Crystal	Symmetry	Functional	Relative excess of the density of states just below the Fermi level over that just above [%]	Electronic density of states N(E) just above or just below EF, whichever is smaller [per eV per atom]
HgBiSb	C2/m	r2SCAN+rVV10	1.6	0.30